1. stibnite (diantimony trisulfide), N-on-S substitution, on the 4c site with 3 Sb neighbours at a mean 2.75 Å, in the growth that favours it most, with chemical potentials relative to the elements of -1.03 eV for N and -0.53 eV for S: r²SCAN+rVV10 with HSE06 band edges (remark: a lower state may be missing; not checked against measurements) E_form at the VBM (q = -1) 3.37 eV, formation energy ΔEf with the Fermi level at the center of the bandgap 2.46 eV
2. bare, distorted (100) surface of cubic TaN, C atom (bonded to H, N and 2 C; one of 2 alike) of intact adsorbed SiH3(NiPr2), coverage 0.65 per nm²: RPBE ΔSCF on r²SCAN+rVV10 geometries (remark: its lab check passed, but had no case like this; the thin slab distorts; the surface is metastable, as it has a lower form; the slab is probably too thin, so it may be 0.4 eV off; at best metastable, as a reacted form is lower; the hole is probably overscreened in this small cell) C 1s BE (vs. EF, one-point calibration to experiment) 286.58 eV